| Compound | Symmetry | Functional | Result |
|---|---|---|---|
| Er2Ni2Ga | #71 | DFT-r2SCAN | ρλ product along the least favorable axis 27.6 ×10⁻¹⁶ Ω m² |
| MgAl2Ge2 | #164 | DFT-r2SCAN | interband imaginary permittivity ε″ at 3 eV 41; interband imaginary permittivity ε″ at 5 eV 8.3 |
| YZn4Ga2 | #65 | DFT-r2SCAN | real relative permittivity (n² − k²) at 633 nm -1.3; Im(ε) at 633 nm 32 |
| MnNbVSe4 | #8 | DFT-r2SCAN | net magnetic moment μ 0.00 μ_B/atom |
| CmBr2F | #160 | r2SCAN+rVV10 | net magnetisation 7 μB per formula unit; magnetization 0.81 T |
| CrAsS3 | #62 | r2SCAN+rVV10 | stiffness matrix element C11 50.8 GPa; stiffness matrix element C12 31.2 GPa; stiffness matrix element C13 22.1 GPa; stiffness matrix element C22 137 GPa; stiffness matrix element C23 23.5 GPa; stiffness matrix element C33 37.8 GPa |
| Ba2YFeO6 | #225 | r2SCAN+U | electron band mass 0.60 m0 |
| Tb2Al3Si2 | #12 | DFT-r2SCAN | Bader partial charge averaged over Tb sites 1.33 e; Bader partial charge averaged over Al sites 0.31 e; Bader partial charge averaged over Si sites -1.79 e |
| Hf2ZrZn9 | #166 | DFT-r2SCAN | theoretical electronic band gap Eg with SOC included 0.00 eV |
| Ca3NF3 | #221 | DFT-r2SCAN | theoretical Eg^dir 2.58 eV |
| Cs2Th2S5 | #64 | r2SCAN+rVV10 | hole effective mass along c 0.77 m0; hole effective mass along the b axis 0.81 m0; hole effective mass along a 48 m0 |
| K2AgRhCl6 | #164 | DFT-HSE06 | theoretical band gap 2.83 eV |